Calculated properties

We ran r2SCAN meta-GGA on the (0001) surface plane of quartz (silica) [P3221] (7.3 Å slab) and found that its surface energy γ is 2.57 J m-2. Experiment gives SiO2 (quartz, P3121) a mean surface energy of 0.78 J/m² (powder).
We ran DFT (PBE) on the (010) surface of PtPd2Hg [C2/m] (8.7 Å film) and found that its surface energy γ is 1.20 J m-2.
When the (100) InAg3 surface [C2/m] (5.0 Å slab) is calculated with optB88-vdW (remark: doubtful: it includes the strain energy of another functional's geometry), the surface energy γ is 0.86 J m-2.
When the (001) ordered Hf0.5Ti0.5O2 surface [P2/c] (10.1 Å slab) is calculated with SevenNet-0 (machine-learned potential), the surface energy γ is 1.06 J m-2.
When the (001) rocksalt niobium carbide surface [Fm-3m] (13.4 Å slab) is calculated with RPBE (remark: doubtful: it includes the strain energy of another functional's geometry), the surface energy γ is 1.16 J m-2. In the lab, NbC (Fm-3m) shows a mean surface energy of 2.35 J/m².
We ran DFT (PBEsol) on the (100) surface of WTiO4 [I-4m2] (3.9 Å film) and found that its surface energy γ is 0.90 J m-2.
We ran DFT (PBE) on the (100) FeTeSe surface [Pmn21] (7.5 Å slab) (remark: doubtful) and found that its surface energy γ is 0.96 J m-2.
We ran r2SCAN meta-GGA on the (0001) hexagonal chromium disilicide surface (10.6 Å slab) (remark: doubtful: it includes the strain energy of another functional's geometry) and found that its surface energy γ is 2.01 J m-2.
When the (001) surface of MnS2 [Pa-3] (10.9 Å film) is calculated with MACE-MPA-0 (machine-learned potential), the surface energy γ is 0.77 J m-2.
We ran optB86b-vdW on the (110) surface of TiZrN2 [P4/mmm] (11.0 Å film) (remark: doubtful: it includes the strain energy of another functional's geometry) and found that its surface energy γ is 1.66 J m-2.
When the (001) surface of Ir2SbAsS2 [P21] (11.8 Å film) is calculated with DFT-LDA (remark: doubtful: it includes the strain energy of another functional's geometry), the surface energy γ is 1.52 J m-2.
When the (10-10) L11 PtCo surface [R-3m] (3.9 Å slab) is calculated with PET-OMat-S (machine-learned potential), the surface energy γ is 1.92 J m-2.